Ra6PuO8 [Fm-3m] by r2SCAN+U -> depth of the opposite-spin VBM below the overall VBM 0.86 eV, spin splitting between the conduction band edges 0.04 eV
W3MoSe2S6 [P-6m2] by r2SCAN+rVV10 -> n-type DOS effective mass 1.3 m0, conduction band effective density of states N<sub>c</sub> at 300 K 3.7e+19 cm^-3, E<sub>CB2</sub> − E<sub>CB1</sub> 0.34 eV, effective hole mass 0.86 m0, density-of-states mass m<sub>d</sub>* for holes 1.0 m0, 300 K effective density of valence-band states N<sub>V</sub> 2.5e+19 cm^-3